## CdCl2, sheet
DFT-LDA results
average in-plane Young's modulus of the sheet: 27.97 N/m

## Y2AsTe [R-3m, No. 166]
PET-OMat-S (machine-learned potential) results
remark: without LO-TO splitting
highest Γ-point phonon frequency: 203 1/cm

## Ni2GeS4 [Fd-3m, No. 227]
HSE06 hybrid DFT results
mean atomic volume: 16.5 Å³/atom

## Ca4Sn2S3O5 [Pm], +1% biaxial strain in the (001) plane
HSE06 hybrid DFT results
calculated smallest valence-to-conduction band gap at the same k-point: 1.884 eV
E_strain: 1.672 meV atom⁻¹
average in-plane stress (tensile positive): 1.500 GPa